Simulation summary

crystal; symmetry; case; method; result
Rb3SF; Pm-3m; -; DFT-HSE06; "polycrystalline longitudinal sound velocity 3.357 km/s; transverse elastic wave velocity in the polycrystal 1.903 km/s; Debye temperature Θ_D from the average sound velocity 201.8 K"
cubic cesium manganese bromide (Cs2MnBr6); Fm-3m; -; DFT-r2SCAN; magnetization M 0.3 μ_B/atom
scheelite-type lutetium vanadate(101) slab; I4_1/a; 9.0 Å thick film; DFT-PBEsol; electron affinity 3.3 eV
monoclinic molybdenum vanadium platinum selenide (MoVPt2Se8); P2; sheet, 2-layer slab; DFT-HSE06; ionization potential 5.4 eV
Ru2PdNi3GeSi2; Amm2; -; DFT-PBEsol; formation energy -0.5 eV per atom
tetragonal TaNbIn intermetallic; I4mm; (100) facet, 3.5 Å thick film; DFT-r2SCAN; "average distance from each atom to its closest neighbor 2.678 Å; geometric slab thickness excluding atomic radii 1.653 Å; separation of the closest pair of atoms 2.578 Å"
tetragonal Pd2AgCu5 intermetallic; I4/mmm; neutral Pd-site vacancy (V_Pd), supercell size: 32 atoms, reference: pure elements; r²SCAN+D3(BJ)-ATM; energy of formation 1.8 eV
tetragonal Rb2SnBrCl5; I4mm; -; DFT-HSE06; calculated band-gap energy 3.6 eV
tetragonal niobium chromium nitride (Nb4CrN5); I4/m; (100) facet, 13.7 Å thick film; PBEsol+DMFT; "largest local d moment surviving at long times in the paramagnet 1.309 μB; maximum instantaneous local moment of a d shell 2.268 μB; effective mass enhancement 2.045"
trigonal ScAgGa intermetallic; P31m; -; vdW-DF-C09; density of states N(E) averaged over approximately E_F ± 0.4 eV 0.499 states/eV per atom
trigonal ordered AlAs0.5Sb0.5(11-20) slab; P3m1; 4.2 Å thick film; DFT-PBEsol; electron affinity 3.8 eV
orthorhombic ordered Na2AgP0.5Sb0.5; Amm2; S incorporated on the Sb sublattice (S_Sb), on 1 of 4 sublattice sites; DFT-r2SCAN; substitutional energy -0.3 eV
trigonal Ru3Ir2Co intermetallic; P-3m1; -; TM; "density of states N(E) averaged over approximately E_F ± 0.4 eV 1.076 states/eV per atom; spin polarization around the Fermi energy -8.24 %; largest atomic spin magnetic moment 1.457 μB"
rhombohedral Mg2Au4AgAl intermetallic; R-3m; -; DFT-r2SCAN; density of states N(E) averaged over approximately E_F ± 0.4 eV 0.248 states/eV per atom
tetragonal FrNa2SbS4; I-42m; Si incorporated on the Sb sublattice (Si_Sb), on 1 of 4 sublattice sites; DFT-r2SCAN; "net spin magnetic moment per cell 1 μB; largest atomic spin magnetic moment 0.154 μB"
MoAlN2; P3m1; -; DFT-r2SCAN; V/N 11 A^3/atom